Relaxed structures from a DFT study of these cases:
- an O vacancy with added F near the interface of monoclinic HfO2(001) on amorphous SiO2
- an O vacancy near the interface of monoclinic HfO2(001) on amorphous SiO2

They can include metastable forms and reference structures, such as a clean host or a free molecule. Learned potentials proposed many of the starting structures, and made any amorphous part.

A periodic cell (FHf50O178Si39, charge -1), relaxed in r2SCAN:
268
Lattice="11.4649 0 0 0.1224 11.5557 0 0 0 26.6217" pbc="T T T"
O 10.54 1.823 0.073
O 0.543 4.073 0.055
O 2.889 8.636 0.113
O 7.943 8.83 0.117
O 3.495 11.315 0.119
O 1.176 6.725 0.198
O 6.157 4.171 0.336
O 7.463 0.315 0.419
O 2.771 2.285 0.5
O 9.647 5.284 0.542
O 0.592 9.305 0.511
Hf 5.718 11.413 0.676
O 5.444 7.028 0.795
Hf 3.537 6.769 0.995
Hf 10.008 8.996 0.976
Hf 0.789 2.223 1.238
Hf 9.112 0.774 1.299
Hf 7.772 4.465 1.277
Hf 4.747 3.17 1.416
Hf 0.137 5.577 1.593
Hf 2.427 10.087 1.583
Hf 6.826 7.989 1.708
O 1.216 0.309 1.791
O 8.358 2.665 1.779
O 3.627 4.877 1.763
O 5.901 9.761 1.925
O 10.64 7.346 2.003
O 5.45 1.396 2.341
O 10.142 10.697 2.363
O 0.915 3.767 2.545
O 7.743 6.15 2.477
O 3.313 8.345 2.594
O 10.82 1.731 2.74
O 8.635 8.667 2.712
O 1.7 6.269 2.809
O 3.841 10.924 2.843
O 6.333 3.936 2.862
O 8.02 0.47 3.029
O 3.534 2.833 3.233
O 10.337 5.113 3.237
O 1.232 9.718 3.268
O 5.919 7.574 3.536
Hf 7.189 2.188 3.733
Hf 2.619 4.603 3.709
Hf 9.496 6.973 3.73
Hf 0.329 11.551 3.665
Hf 4.873 9.346 3.8
Hf 8.689 10.362 4.028
Hf 3.953 1.04 4.055
Hf 10.854 3.343 4.163
Hf 6.326 5.639 4.19
Hf 1.784 7.931 4.15
O 1.918 0.761 4.431
O 8.858 3.032 4.495
O 4.323 5.379 4.467
O 6.73 10.009 4.497
O 11.238 7.551 4.568
O 5.795 1.336 5.023
O 10.495 10.532 5.039
O 1.303 3.622 5.102
O 8.226 5.917 5.118
O 3.664 8.243 5.177
O 11.121 1.443 5.349
O 6.609 3.76 5.418
O 2.07 6.066 5.413
O 8.95 8.352 5.37
O 4.455 10.714 5.39
O 8.12 0.285 5.531
O 3.567 2.042 5.923
O 1.374 8.979 5.921
O 10.496 4.387 5.957
O 5.967 6.479 6.084
Hf 1.562 1.727 6.308
Hf 6.424 10.934 6.313
Hf 8.471 4.07 6.366
Hf 3.931 6.337 6.39
Hf 10.844 8.623 6.352
Hf 9.799 0.43 6.711
Hf 5.311 2.725 6.717
Hf 0.769 5.065 6.794
Hf 7.684 7.349 6.788
Hf 3.136 9.661 6.759
O 6.439 8.959 6.993
O 2.156 11.443 7.048
O 4.338 4.504 7.135
O 8.986 2.297 7.174
O 11.341 6.861 7.238
F 8.423 10.254 7.207
O 10.927 10.296 7.62
O 6.265 1.04 7.661
O 1.656 3.36 7.719
O 8.569 5.645 7.789
O 3.966 7.928 7.788
O 0.118 1.317 7.937
O 6.991 3.649 8.017
O 4.784 10.532 7.963
O 2.441 5.904 8.051
O 9.378 8.137 8.053
O 2.016 9.306 8.517
O 4.289 2.415 8.553
O 11.156 4.713 8.626
O 9.061 0.299 8.704
O 6.685 7.046 8.722
Hf 7.912 1.932 8.944
Hf 5.625 8.786 8.935
Hf 1.06 11.114 8.862
Hf 3.311 4.193 8.979
Hf 10.225 6.515 9.085
Hf 9.329 9.89 9.25
Hf 4.701 0.584 9.295
Hf 0.153 2.898 9.371
Hf 7.09 5.212 9.451
Hf 2.477 7.554 9.453
O 7.352 9.6 9.642
O 2.697 0.245 9.683
O 9.633 2.559 9.889
O 5.081 4.897 9.863
O 0.523 7.103 9.926
O 11.226 10.109 10.179
O 6.59 0.847 10.262
O 2.017 3.159 10.313
O 8.947 5.404 10.447
O 4.407 7.72 10.405
O 0.435 0.99 10.53
O 5.116 10.222 10.527
O 7.317 3.305 10.569
O 2.814 5.584 10.645
O 9.676 7.902 10.748
O 4.31 1.605 11.096
O 2.094 8.858 11.111
O 8.941 10.905 11.137
O 11.257 3.887 11.29
Hf 2.293 1.199 11.523
O 6.694 6.093 11.545
Hf 9.212 3.642 11.623
Hf 4.692 5.918 11.635
Hf 7.038 10.446 11.581
Hf 0.095 8.262 11.697
Hf 6.119 2.186 11.809
Hf 10.72 11.514 11.789
Hf 3.83 9.472 11.91
Hf 1.55 4.587 12.044
Hf 8.416 7.017 12.344
O 7.468 8.717 12.307
O 3.028 11.156 12.391
O 4.99 3.838 12.504
O 1.455 6.886 12.562
O 10.999 9.845 12.715
O 9.624 1.642 12.785
O 7.198 0.652 12.886
O 2.522 2.875 12.86
O 3.99 7.73 13.025
O 0.672 0.656 13.116
O 7.598 3.064 13.077
O 9.354 4.945 13.132
O 5.462 10.486 13.095
O 10.487 7.084 13.182
O 3.282 5.402 13.286
Si 3.981 3.074 13.55
O 4.765 1.574 13.637
Si 8.242 1.687 13.646
Si 2.698 6.891 13.591
O 0.49 4.801 13.689
Si 10.598 5.605 13.953
Si 5.024 0.018 14.247
O 1.583 9.816 14.258
O 8.086 6.964 14.351
Si 0.82 11.29 14.432
O 3.866 3.506 15.062
O 2.265 7.397 15.077
O 3.934 10.972 15.096
O 10.783 11.05 15.054
O 8.2 1.65 15.276
O 6.126 0.222 15.404
Si 1.566 8.791 15.526
O 10.415 5.416 15.559
O 8.913 9.173 15.564
O 1.532 0.42 15.672
Si 8.219 7.697 15.755
O 11.474 8.639 15.919
Si 10.328 9.802 15.992
Si 6.884 1.368 16.232
Si 2.881 11.106 16.293
O 5.99 2.725 16.429
O 6.753 7.85 16.405
Si 4.598 3.573 16.483
O 2.38 9.598 16.692
O 4.782 5.15 16.775
O 9.039 6.956 16.982
Si 10.257 5.902 17.084
O 3.527 2.967 17.522
O 10.253 10.349 17.499
O 3.402 0.31 17.557
O 0.158 6.613 17.591
O 7.205 0.778 17.706
O 4.563 7.708 17.655
Si 6.075 8.316 17.776
Si 4.203 6.142 17.922
O 6.31 9.903 17.866
O 2.624 5.976 18.114
O 10.013 4.733 18.231
Si 3.073 1.679 18.366
O 1.497 1.694 18.694
Si 7.032 11.076 18.715
Si 1.219 6.386 18.777
Si 10.072 10.584 19.071
O 6.652 7.698 19.178
O 4.978 5.662 19.258
O 8.471 10.671 19.368
O 10.731 0.378 19.478
O 1.39 7.737 19.631
O 3.976 1.717 19.689
Si 10.716 4.405 19.688
O 0.661 5.206 19.733
Si 0.383 1.478 19.854
O 10.77 9.375 19.905
O 5.954 11.376 19.88
O 11.023 2.852 19.971
Si 6.145 6.437 20.055
O 7.392 5.463 20.321
Si 0.756 8.931 20.491
O 1.825 10.161 20.451
Si 4.826 0.787 20.689
O 9.804 4.87 20.944
O 1.188 1.03 21.213
O 5.844 1.725 21.506
O 5.475 6.832 21.487
O 3.685 0.005 21.572
Si 8.332 5.021 21.561
Si 2.199 11.262 21.596
O 5.213 4.203 21.974
O 0.587 8.48 22.042
O 7.746 3.602 22.147
Si 6.242 3.013 22.374
Si 5.034 5.706 22.568
O 8.302 6.194 22.701
O 1.714 10.621 23.026
O 3.548 5.858 23.116
Si 0.76 9.328 23.41
O 6.057 2.487 23.901
O 6.01 5.806 23.854
O 10.772 9.784 23.926
Si 7.396 6.59 24.007
O 10.15 0.678 24.312
O 7.111 8.149 24.262
O 11.323 2.944 24.399
O 1.701 4.734 24.363
O 8.279 10.386 24.483
O 3.546 1.413 24.59
Si 3.219 5.198 24.574
O 1.357 8.411 24.598
O 10.679 5.443 24.757
Si 9.808 10.744 24.781
Si 4.804 2.437 24.904
O 4.124 3.89 24.907
Si 0.343 4.34 25.069
Si 11.146 1.568 25.184
O 8.139 6.003 25.323
Si 7.272 9.397 25.305
O 1.158 0.977 25.641
O 3.473 6.226 25.734
O 5.928 10.161 25.718
Si 9.683 6.186 25.787
Si 2.78 1.065 25.986
O 10.142 7.698 25.994
Si 1.395 8.213 26.202
O 5.215 1.849 26.372
O 9.984 10.742 26.396

A periodic cell (FHf50O178Si39, net moment 1 μB), relaxed in r2SCAN:
268
Lattice="11.4649 0 0 0.1224 11.5557 0 0 0 26.6217" pbc="T T T"
O 10.506 1.829 0.096
O 0.54 4.068 0.052
O 2.881 8.633 0.111
O 7.937 8.819 0.113
O 3.46 11.307 0.107
O 1.172 6.725 0.194
O 6.153 4.153 0.305
O 2.777 2.279 0.511
O 9.648 5.28 0.529
O 0.587 9.303 0.511
O 7.458 0.254 0.603
Hf 5.684 11.398 0.704
O 5.433 7.002 0.797
Hf 3.52 6.761 0.978
Hf 10 8.991 0.96
Hf 0.787 2.22 1.229
Hf 7.763 4.475 1.242
Hf 9.137 0.783 1.374
Hf 4.727 3.177 1.384
Hf 0.138 5.57 1.581
Hf 2.414 10.085 1.573
O 3.602 4.87 1.747
Hf 6.821 7.97 1.684
O 1.195 0.302 1.794
O 8.32 2.673 1.803
O 5.89 9.731 1.925
O 10.636 7.337 1.996
O 5.465 1.429 2.354
O 10.124 10.681 2.397
O 0.912 3.758 2.545
O 7.75 6.149 2.459
O 3.308 8.351 2.593
O 10.81 1.726 2.745
O 8.63 8.65 2.699
O 6.298 3.996 2.826
O 1.695 6.269 2.805
O 3.866 10.942 2.801
O 8.08 0.52 3.219
O 3.541 2.84 3.233
O 10.336 5.1 3.231
O 1.237 9.722 3.279
O 5.926 7.579 3.532
Hf 7.138 2.283 3.702
Hf 2.618 4.604 3.702
Hf 9.5 6.948 3.714
Hf 0.337 11.548 3.674
Hf 4.867 9.338 3.779
Hf 3.967 1.045 4.037
Hf 8.707 10.269 4.038
Hf 1.782 7.922 4.146
Hf 10.857 3.34 4.164
Hf 6.319 5.661 4.181
O 1.934 0.765 4.418
O 8.855 3.024 4.503
O 4.318 5.389 4.46
O 6.722 10.018 4.503
O 11.232 7.551 4.561
O 5.827 1.32 5.024
O 1.31 3.62 5.102
O 8.225 5.908 5.114
O 10.5 10.534 5.065
O 3.661 8.237 5.175
O 11.148 1.443 5.349
O 8.943 8.35 5.34
O 6.606 3.754 5.386
O 2.064 6.066 5.412
O 4.425 10.708 5.371
O 8.139 0.268 5.536
O 3.591 2.03 5.916
O 1.366 8.967 5.925
O 10.499 4.378 5.959
O 5.964 6.484 6.083
Hf 1.595 1.728 6.3
Hf 10.839 8.619 6.346
Hf 6.32 10.919 6.32
Hf 8.478 4.059 6.359
Hf 3.927 6.333 6.388
Hf 5.326 2.724 6.721
Hf 9.914 0.445 6.772
Hf 0.774 5.059 6.797
Hf 7.685 7.335 6.784
Hf 3.117 9.642 6.759
O 6.471 8.967 7.004
F 8.438 10.356 7.002
O 2.151 11.436 7.044
O 4.345 4.497 7.126
O 9.002 2.276 7.171
O 11.328 6.855 7.229
O 10.939 10.276 7.65
O 6.273 1.022 7.654
O 1.656 3.343 7.719
O 8.576 5.641 7.781
O 3.978 7.925 7.787
O 0.111 1.295 7.934
O 4.788 10.531 7.937
O 7.004 3.635 8.001
O 2.446 5.896 8.047
O 9.361 8.166 8.024
O 4.304 2.412 8.547
O 2.028 9.298 8.522
O 11.165 4.714 8.629
O 9.055 0.259 8.701
O 6.7 7.044 8.721
Hf 7.926 1.917 8.943
Hf 5.644 8.78 8.94
Hf 1.091 11.102 8.885
Hf 3.325 4.191 8.981
Hf 10.229 6.52 9.075
Hf 4.715 0.583 9.298
Hf 9.369 9.865 9.296
Hf 0.164 2.903 9.385
Hf 7.101 5.205 9.455
Hf 2.494 7.54 9.464
O 7.372 9.627 9.613
O 2.714 0.251 9.675
O 9.644 2.539 9.884
O 5.092 4.891 9.857
O 0.529 7.101 9.919
O 11.259 10.11 10.202
O 6.604 0.846 10.261
O 2.032 3.163 10.311
O 8.965 5.407 10.439
O 4.429 7.717 10.403
O 0.452 0.988 10.533
O 5.127 10.221 10.512
O 7.332 3.301 10.559
O 2.829 5.589 10.643
O 9.683 7.931 10.714
O 4.323 1.605 11.087
O 2.115 8.844 11.11
O 8.964 10.893 11.153
O 11.267 3.878 11.282
Hf 2.308 1.201 11.532
O 6.708 6.075 11.533
Hf 9.221 3.637 11.624
Hf 4.705 5.911 11.643
Hf 7.049 10.456 11.575
Hf 0.112 8.26 11.698
Hf 6.131 2.188 11.812
Hf 10.743 11.517 11.815
Hf 3.855 9.462 11.912
Hf 1.561 4.589 12.051
Hf 8.417 7.017 12.342
O 7.451 8.707 12.266
O 3.036 11.143 12.367
O 5 3.84 12.502
O 1.466 6.881 12.567
O 11.01 9.835 12.719
O 9.637 1.645 12.786
O 7.213 0.653 12.879
O 2.535 2.876 12.858
O 4.008 7.712 13.018
O 0.695 0.657 13.124
O 7.609 3.062 13.07
O 9.355 4.941 13.126
O 5.471 10.493 13.086
O 10.489 7.075 13.152
O 3.287 5.394 13.287
O 4.778 1.575 13.626
Si 3.993 3.077 13.555
Si 2.71 6.887 13.597
Si 8.253 1.688 13.651
O 0.487 4.794 13.678
Si 10.599 5.603 13.947
Si 5.037 0.021 14.248
O 8.087 6.976 14.333
O 1.6 9.825 14.26
Si 0.84 11.298 14.448
O 10.797 11.057 15.05
O 3.875 3.503 15.064
O 2.28 7.404 15.075
O 3.943 10.98 15.091
O 8.21 1.655 15.276
O 6.143 0.227 15.397
Si 1.581 8.798 15.53
O 8.927 9.175 15.535
O 10.422 5.429 15.551
O 1.55 0.428 15.684
Si 8.223 7.707 15.745
O 11.486 8.648 15.912
Si 10.335 9.806 15.986
Si 6.893 1.372 16.236
Si 2.901 11.111 16.302
O 6 2.729 16.424
O 6.757 7.862 16.391
Si 4.608 3.576 16.488
O 2.397 9.602 16.694
O 4.786 5.155 16.77
O 9.041 6.963 16.967
Si 10.26 5.911 17.081
O 3.538 2.971 17.526
O 10.242 10.347 17.491
O 3.425 0.315 17.562
O 0.159 6.624 17.588
O 4.57 7.71 17.646
O 7.207 0.779 17.708
Si 6.082 8.316 17.77
Si 4.204 6.147 17.918
O 6.318 9.903 17.863
O 2.623 5.986 18.104
O 10.012 4.741 18.223
Si 3.084 1.683 18.372
O 1.507 1.694 18.69
Si 7.034 11.076 18.717
Si 1.22 6.39 18.776
Si 10.071 10.586 19.065
O 6.658 7.691 19.169
O 4.974 5.663 19.255
O 8.473 10.675 19.371
O 10.739 0.378 19.463
O 1.389 7.734 19.64
O 3.982 1.724 19.697
Si 10.716 4.407 19.68
O 0.662 5.204 19.723
Si 0.385 1.48 19.845
O 10.771 9.376 19.895
O 5.95 11.372 19.878
O 11.022 2.853 19.957
Si 6.145 6.434 20.049
O 7.388 5.456 20.322
Si 0.752 8.933 20.489
O 1.824 10.159 20.456
Si 4.828 0.784 20.692
O 9.805 4.87 20.939
O 1.186 1.033 21.208
O 5.854 1.714 21.511
O 5.474 6.825 21.484
O 3.683 0.007 21.576
Si 8.334 5.019 21.557
Si 2.197 11.267 21.595
O 5.219 4.192 21.978
O 0.567 8.493 22.044
O 7.752 3.601 22.153
Si 6.251 3.004 22.373
Si 5.036 5.697 22.562
O 8.301 6.194 22.7
O 1.706 10.631 23.03
O 3.548 5.834 23.114
Si 0.753 9.339 23.409
O 6.06 2.477 23.903
O 6.004 5.809 23.855
Si 7.39 6.591 23.999
O 10.773 9.794 23.955
O 10.128 0.686 24.328
O 7.102 8.153 24.264
O 11.273 2.958 24.408
O 1.71 4.692 24.363
O 8.273 10.396 24.504
O 3.535 1.412 24.59
Si 3.224 5.176 24.57
O 1.353 8.413 24.594
O 10.698 5.466 24.752
Si 9.803 10.751 24.801
Si 4.808 2.421 24.902
O 4.133 3.878 24.938
Si 0.34 4.341 25.063
Si 11.11 1.587 25.198
O 8.137 6.008 25.321
Si 7.265 9.398 25.304
O 1.133 1.023 25.669
O 3.461 6.216 25.726
O 5.936 10.181 25.738
Si 9.684 6.189 25.775
Si 2.766 1.068 25.98
O 10.139 7.703 25.993
Si 1.388 8.213 26.192
O 5.219 1.818 26.371
O 9.973 10.756 26.421

A periodic cell (FHf50O178Si39, charge +1), relaxed in r2SCAN:
268
Lattice="11.4649 0 0 0.1224 11.5557 0 0 0 26.6217" pbc="T T T"
O 0.526 4.084 0.032
O 10.482 1.841 0.084
O 2.878 8.648 0.071
O 7.935 8.847 0.1
O 3.441 11.326 0.073
O 1.17 6.738 0.19
O 6.139 4.167 0.291
O 2.775 2.3 0.5
O 9.642 5.301 0.52
O 0.586 9.315 0.492
O 7.444 0.263 0.604
O 5.461 7.02 0.733
Hf 5.673 11.409 0.661
Hf 3.55 6.787 0.92
Hf 9.993 9.022 0.954
Hf 0.773 2.24 1.196
Hf 7.752 4.499 1.22
Hf 9.118 0.792 1.378
Hf 4.715 3.197 1.365
Hf 2.401 10.104 1.525
Hf 0.129 5.588 1.558
O 3.607 4.909 1.741
Hf 6.823 7.996 1.658
O 1.182 0.317 1.758
O 8.301 2.695 1.797
O 5.858 9.737 1.883
O 10.63 7.361 1.991
O 5.47 1.459 2.357
O 7.747 6.172 2.449
O 10.127 10.699 2.389
O 0.91 3.78 2.525
O 3.287 8.361 2.55
O 10.809 1.756 2.724
O 8.613 8.676 2.713
O 6.294 4.034 2.813
O 1.668 6.28 2.81
O 3.853 10.974 2.761
O 3.538 2.861 3.218
O 10.322 5.12 3.218
O 8.131 0.561 3.267
O 1.243 9.741 3.257
O 5.882 7.581 3.481
Hf 0.211 0.009 3.629
Hf 7.139 2.3 3.665
Hf 2.616 4.625 3.672
Hf 9.491 6.973 3.687
Hf 4.834 9.354 3.723
Hf 3.974 1.061 4.007
Hf 10.854 3.361 4.131
Hf 1.772 7.938 4.1
Hf 8.668 10.311 4.075
Hf 6.32 5.695 4.155
O 1.936 0.796 4.391
O 8.851 3.04 4.5
O 4.32 5.396 4.47
O 6.657 10.018 4.46
O 11.225 7.559 4.553
O 5.868 1.316 5.032
O 10.548 10.552 5.039
O 1.304 3.639 5.085
O 8.216 5.933 5.105
O 3.643 8.25 5.146
O 11.146 1.474 5.321
O 4.373 10.728 5.33
O 6.596 3.789 5.38
O 2.057 6.081 5.403
O 8.946 8.389 5.369
O 3.597 2.051 5.895
O 1.359 8.981 5.904
O 8.28 11.317 5.907
O 10.495 4.389 5.95
O 5.957 6.612 6.057
Hf 1.592 1.754 6.256
Hf 8.477 4.061 6.331
Hf 3.923 6.346 6.349
Hf 10.854 8.616 6.313
Hf 6.283 10.97 6.274
Hf 9.91 0.421 6.682
Hf 5.321 2.751 6.703
Hf 3.099 9.666 6.706
Hf 0.77 5.067 6.767
Hf 7.706 7.358 6.772
O 2.142 11.453 7.017
O 8.983 2.238 7.13
O 4.364 4.533 7.126
O 6.735 9.148 7.14
O 11.312 6.862 7.228
O 10.903 10.279 7.643
O 6.221 1.046 7.666
O 1.655 3.362 7.698
O 8.565 5.674 7.753
O 4.022 7.962 7.753
O 0.11 1.293 7.937
O 4.768 10.527 7.911
O 7.028 3.623 7.987
O 2.447 5.933 8.033
O 9.358 8.214 8.032
O 8.818 0.053 8.489
O 4.288 2.434 8.537
O 2.03 9.3 8.499
O 11.157 4.713 8.616
O 6.691 7.076 8.719
Hf 7.927 1.864 8.886
Hf 5.566 8.761 8.874
Hf 1.136 11.134 8.854
Hf 3.316 4.212 8.962
Hf 10.222 6.511 9.054
Hf 4.722 0.603 9.272
Hf 9.532 9.849 9.311
Hf 0.171 2.896 9.357
Hf 7.094 5.206 9.429
Hf 2.461 7.549 9.466
O 2.739 0.253 9.655
F 7.452 9.538 9.674
O 5.086 4.895 9.842
O 9.646 2.417 9.87
O 0.505 7.122 9.934
O 11.318 10.13 10.189
O 6.617 0.793 10.283
O 2.029 3.168 10.293
O 8.976 5.367 10.361
O 4.421 7.723 10.374
O 0.484 0.989 10.531
O 7.335 3.272 10.512
O 5.228 10.197 10.464
O 2.823 5.596 10.636
O 9.659 7.949 10.731
O 8.984 10.974 11.044
O 4.343 1.615 11.065
O 2.138 8.826 11.123
O 11.25 3.863 11.245
Hf 2.335 1.191 11.531
O 6.732 5.989 11.509
Hf 9.218 3.639 11.564
Hf 4.718 5.895 11.635
Hf 7.075 10.565 11.631
Hf 0.116 8.261 11.736
Hf 10.632 0.02 11.82
Hf 6.137 2.223 11.799
Hf 3.919 9.43 11.879
Hf 1.553 4.58 12.029
O 6.892 8.476 12.047
O 3.069 11.11 12.308
Hf 8.406 7.017 12.397
O 5.003 3.855 12.494
O 1.456 6.87 12.576
O 10.986 9.869 12.68
O 9.659 1.671 12.807
O 2.538 2.879 12.838
O 8.012 9.13 12.805
O 7.24 0.7 12.88
O 7.635 3.1 13.042
O 9.328 5.032 13.024
O 4.014 7.687 12.994
O 0.726 0.645 13.121
O 5.494 10.556 13.068
O 10.483 7.12 13.203
O 3.274 5.375 13.274
O 4.78 1.607 13.606
Si 3.984 3.107 13.555
O 0.439 4.775 13.632
Si 2.714 6.875 13.593
Si 8.274 1.741 13.665
Si 10.576 5.61 13.93
O 1.595 9.809 14.242
Si 5.036 0.066 14.251
O 8.013 6.934 14.343
Si 0.84 11.281 14.449
O 10.792 11.033 15.032
O 3.857 3.507 15.067
O 2.302 7.401 15.068
O 3.935 11.013 15.064
O 8.207 1.708 15.282
O 6.149 0.269 15.385
O 10.364 5.382 15.516
Si 1.605 8.798 15.53
O 8.958 9.114 15.523
O 1.537 0.415 15.685
Si 8.203 7.681 15.757
O 11.519 8.649 15.936
Si 10.343 9.784 15.987
Si 6.888 1.412 16.245
Si 2.91 11.127 16.299
O 5.993 2.766 16.415
O 6.745 7.882 16.394
Si 4.595 3.605 16.492
O 4.769 5.187 16.747
O 2.437 9.607 16.674
O 9.01 6.905 16.957
Si 10.235 5.857 17.062
O 3.436 0.347 17.543
O 3.536 2.998 17.536
O 0.145 6.567 17.534
O 10.213 10.342 17.478
O 4.556 7.737 17.641
O 7.194 0.809 17.708
Si 6.067 8.343 17.772
O 6.308 9.93 17.844
Si 4.194 6.172 17.908
O 2.614 6.002 18.087
O 9.997 4.696 18.207
Si 3.08 1.703 18.373
O 1.502 1.701 18.678
Si 1.196 6.379 18.743
Si 7.021 11.096 18.712
Si 10.055 10.594 19.054
O 4.974 5.681 19.235
O 6.647 7.719 19.167
O 10.736 0.382 19.43
O 8.458 10.696 19.36
O 1.334 7.735 19.592
O 3.971 1.734 19.701
Si 10.706 4.392 19.672
O 0.65 5.194 19.695
Si 0.381 1.476 19.835
O 10.744 9.386 19.889
O 5.934 11.382 19.869
O 11.017 2.844 19.966
Si 6.141 6.452 20.038
O 7.385 5.475 20.307
O 1.811 10.144 20.438
Si 0.726 8.928 20.47
Si 4.814 0.787 20.693
O 9.797 4.877 20.922
O 1.178 1.018 21.193
O 5.839 1.712 21.517
Si 8.327 5.025 21.543
O 5.465 6.836 21.472
Si 2.186 11.251 21.578
O 3.793 11.552 21.563
O 5.221 4.2 21.962
O 0.547 8.482 22.023
O 7.75 3.602 22.13
Si 6.249 3.01 22.36
Si 5.029 5.704 22.544
O 8.292 6.192 22.694
O 1.695 10.617 23.013
O 3.534 5.827 23.083
Si 0.736 9.329 23.387
O 5.988 5.824 23.846
O 6.064 2.497 23.898
O 10.762 9.794 23.942
Si 7.38 6.597 23.988
O 10.125 0.692 24.309
O 1.697 4.684 24.341
O 7.102 8.161 24.252
O 11.225 2.984 24.393
Si 3.209 5.176 24.538
O 8.266 10.414 24.488
O 3.53 1.432 24.57
O 1.331 8.399 24.572
O 10.694 5.5 24.741
Si 9.798 10.759 24.784
Si 4.806 2.437 24.886
O 4.125 3.891 24.932
Si 0.32 4.358 25.041
Si 11.082 1.61 25.182
O 8.125 6.02 25.318
Si 7.263 9.412 25.281
O 1.119 1.076 25.658
O 3.443 6.227 25.687
O 5.93 10.194 25.71
Si 9.674 6.212 25.764
Si 2.755 1.097 25.956
O 10.13 7.722 25.994
Si 1.377 8.219 26.169
O 5.211 1.831 26.359
O 9.966 10.769 26.407
